{"compound": "Au5CaGaGe", "space_group": "#44", "method": "HSEsol", "remark": "doubtful: it includes the strain energy of another functional's geometry", "alloy formation enthalpy from the Immm parent compounds CaAu5Ga2 and CaAu5Ge2 [meV atom⁻¹]": -0.284}